Simulation summary

α-cristobalite SiO2(101) with 4.9 single silanols per nm², band of the bend of OH bonded to Si (mixed with the Si-O stretch of OH bonded to Si; the lower in wavenumber of 2 such; one mode per cell) at the reacting site after the step O-HfCl3* + H2O2 → O-HfCl2(OOH)* + HCl (earlier: HfCl4 binds at O-H and loses Cl as HCl), 1.6 nm² cell by r²SCAN+rVV10 (remark: not checked against measurements; the product may have lower forms) → IR band intensity per simulation cell (electric field along the surface normal) 81 km/mol